First-principles data

Compound & System & Functional & Remark & Result \\
\hline
amorphous phase of In-Ga-Zn-O with 1:4:1 cation stoichiometry & O atom (bonded to 3 Ga; 2.64 Å from the defect) at interstitial H (charge -1; as H on metal; nearest metals Ga at 1.8 Å, In at 1.9 Å, Ga at 2.2 Å, Ga at 3.2 Å and Ga at 3.3 Å) & r²SCAN & not checked against measurements; a learned potential made the glass; usually not the lowest form at this charge; includes a lasting rearrangement of the glass; without the cell's charged background, about 0.2 eV higher per unit of positive charge; with the core hole its sign may differ & O 1s binding energy shift in the initial-state approximation, relative to the O mean in the pristine film 0.04 eV; initial-state chemical shift of the O 1s XPS binding energy from the same atom's defect-free value -0.03 eV \\
diamond (C) & C interstitial next to As at a substitutional site, charge -1, Cs symmetry, local vibrational mode: the highest of 5 found about its light atoms, mainly a stretch of C-C & r²SCAN & the defect has a further local mode, which wasn't calculated & harmonic vibrational frequency 1860 1/cm; harmonic vibrational wavenumber after ¹²C → ¹³C isotopic substitution of the defect's C 1818 1/cm; harmonic wavenumber for ¹²C → ¹³C substitution at a site 1.33 Å from the C atom of the defect 1837 1/cm \\